First-principles data

- Sc$_{5}$HfN$_{6}$ (#12), -0.5% uniaxial strain along [100]: PET-OMAD-S (machine-learned potential) energy relative to the unstrained cell 0.345 meV/atom, uniaxial stress, positive in tension -1.984 GPa